Simulation summary

Task: estimate the DFT-HSE06 result for tetragonal NaBaAgPbSe4 (I-4).
Answer: E_f -0.94 eV/atom

Task: estimate the DFT-PBEsol result for cubic Ta3Mo5 (Im-3m).
Answer: cell volume per atom 16.1 Å³/atom

Q: What does DFT-r2SCAN give for rhombohedral ZnAlAsSe (R3m)?
A: The directionally averaged hole effective mass (harmonic mean) is 0.283 mₑ.

Q: What does DFT-r2SCAN give for tetragonal Al4SnSiTe2 (I-4)?
A: The mass density is 3.736 g/cc, the mean nearest-neighbour distance is 2.546 angstrom, the a-axis lattice constant is 6.087 angstrom, the c-axis lattice parameter is 12.23 angstrom and the average of the 4 shortest interatomic distances from the Te site is 2.758 angstrom.